| Crystal | Case | Theory | Remark | Result |
|---|---|---|---|---|
| hydroxylated hexagonal La2O3(0001), with 10.0 OH per nm² | Al atom (in C2H6Al; bonded to 2 C, and to 2 O of the surface) of the adsorbed product of the step O-H* + AlMe3 → O-AlMe2* + CH4, coverage 0.83 per nm² | r2SCAN on r2SCAN+rVV10 geometries | one of several forms of this termination; the surface is metastable, as it has a lower form; the product may have lower forms; a little less sure, as it converged slowly | Bader charge on Al in the core-hole state, including the charge of the hole 2.59 e; screening electrons gained by the adsorbate with the core hole (Bader count, which overstates charge transfer) 0.29 |
| Al2O3(0001) (α phase, clean surface) | surface Al atom (bonded to H and 3 O; 0.6 Å above the adsorbate-free surface's top heavy atom) beside the adsorbed product of the step H2 → H* + H* (H2 dissociates at a bond to H), coverage 0.73 per nm² | r2SCAN on r2SCAN+rVV10 geometries | the product may have lower forms | net Bader charge of the aluminum atom in the ground state 2.41 e; Bader charge on Al in the core-hole state, including the charge of the hole 2.74 e |
| clean AlN(10-10) | surface Al atom (bonded to 3 N, and to O of the adsorbate; level with the adsorbate-free surface's top heavy atom) beside intact adsorbed N2O, coverage 1.08 per nm² | r2SCAN on r2SCAN+rVV10 geometries | - | net Bader charge of the aluminum atom in the ground state 2.42 e; Bader charge on Al in the core-hole state, including the charge of the hole 2.72 e |
| clean GaN(10-10) | Al atom (bonded to O and 2 C, and to N of the surface) of intact adsorbed AlMe2(OiPr), coverage 1.01 per nm² | r2SCAN on r2SCAN+rVV10 geometries | at best metastable, as a reacted form is lower | net Bader charge of the aluminum atom in the ground state 2.35 e; Bader charge on Al in the core-hole state, including the charge of the hole 2.52 e; screening electrons gained by the adsorbate with the core hole (Bader count, which overstates charge transfer) 0.24 |